MACE-MPA-0 (machine-learned potential) gives rhombohedral Cd2Pb5Se2Te5 (space group R3m, No. 160) a shear modulus (Hill average) of 11.42 GPa, a Young's modulus (Hill average) of 31.42 GPa, an elastic constant C11 of 54.85 GPa, an elastic constant C12 of 38.98 GPa, an elastic constant C13 of 31.86 GPa and an elastic constant C33 of 62.37 GPa.

EAM (force field) predicts that rhombohedral Cu5Co2 (space group R-3m, No. 166) has a shear modulus (Hill average) of 53.41 GPa, a Young's modulus (Hill average) of 142.1 GPa, an elastic constant C11 of 238.8 GPa, an elastic constant C12 of 105.1 GPa, an elastic constant C13 of 81.60 GPa and an elastic constant C33 of 242.4 GPa.

AM05 predicts that antifluorite Rb2O (space group Fm-3m) has a shear modulus (Hill average) of 8.75 GPa, a Young's modulus (Hill average) of 23.44 GPa, an elastic constant C11 of 58.13 GPa, an elastic constant C12 of 7.26 GPa and an elastic constant C44 of 3.45 GPa.

rVV10 predicts that rhombohedral Ge2SSe (space group R3m, No. 160) has a shear modulus (Hill average) of 12.57 GPa, a Young's modulus (Hill average) of 33.43 GPa, an elastic constant C11 of 68.90 GPa, an elastic constant C12 of 32.23 GPa and an elastic constant C13 of 23.00 GPa.

EAM (force field) predicts that trigonal Ni2PtCo3 (space group P3m1, No. 156) has a shear modulus (Hill average) of 61.57 GPa, a Young's modulus (Hill average) of 165.5 GPa, an elastic constant C11 of 274.6 GPa, an elastic constant C12 of 134.7 GPa, an elastic constant C13 of 116.1 GPa and an elastic constant C33 of 305.9 GPa.

SevenNet-0 (machine-learned potential) predicts that BaTiRuO6 (space group P-31m) has a shear modulus (Hill average) of 21.61 GPa, a Young's modulus (Hill average) of 58.70 GPa, a highest zone-centre vibration of the computed cell of 632.5 cm⁻¹, an energy relative to the P312 order of 74.43 meV/atom, a Poisson's ratio (Hill average) of 0.358 and a longitudinal speed of sound in a polycrystal of 4.633 km/s.

MACE-MPA-0 (machine-learned potential) predicts that hexagonal CaBaAsH (space group P6_3mc, No. 186) (constrained to the BaCaPH lattice) has a shear modulus (Hill average) of 20.03 GPa, a Young's modulus (Hill average) of 52.06 GPa, an elastic constant C11 of 75.04 GPa, an elastic constant C12 of 38.24 GPa, an elastic constant C13 of 32.16 GPa and an elastic constant C33 of 47.67 GPa.

PET-OMAD-S (machine-learned potential) gives tetragonal InAlGa2Cu4Pd4Sc4 (space group I-42m, No. 121) a shear modulus (Hill average) of 36.08 GPa, a Young's modulus (Hill average) of 98.16 GPa, an elastic constant C11 of 145.6 GPa, an elastic constant C12 of 102.0 GPa, an elastic constant C13 of 104.2 GPa and an elastic constant C33 of 142.0 GPa.

MACE-MPA-0 (machine-learned potential) predicts that orthorhombic PtFeBaP2 (space group F222, No. 22) has a shear modulus (Hill average) of 38.07 GPa, a Young's modulus (Hill average) of 96.46 GPa, a highest zone-centre vibration of the computed cell of 325.4 cm⁻¹, a Poisson's ratio (Hill average) of 0.267, a longitudinal speed of sound in a polycrystal of 3.987 km/s and a transverse speed of sound in a polycrystal of 2.248 km/s.

EAM (force field) predicts that tetragonal Co4Ti3 (space group I4/mmm, No. 139) has a shear modulus (Hill average) of 42.61 GPa, a Young's modulus (Hill average) of 116.0 GPa, an elastic constant C11 of 154.5 GPa, an elastic constant C12 of 129.4 GPa, an elastic constant C13 of 131.4 GPa and an elastic constant C33 of 158.8 GPa.

r2SCAN predicts that monoclinic NbTaAs2P2 (space group Pm, No. 6) has a shear modulus (Hill average) of 109.0 GPa, a Young's modulus (Hill average) of 263.6 GPa, a Poisson's ratio (Hill average) of 0.210, a longitudinal speed of sound in a polycrystal of 6.138 km/s, a transverse speed of sound in a polycrystal of 3.720 km/s and an elastic Debye temperature of 475.4 K.

PET-OMat-S (machine-learned potential) predicts that hexagonal AlCr2ZrC2 (space group P6_3/mmc, No. 194) (constrained to the TiCr2AlC2 lattice) has a shear modulus (Hill average) of 137.3 GPa, a Young's modulus (Hill average) of 343.5 GPa, an elastic constant C11 of 390.8 GPa, an elastic constant C12 of 142.5 GPa, an elastic constant C13 of 160.4 GPa and an elastic constant C33 of 362.8 GPa.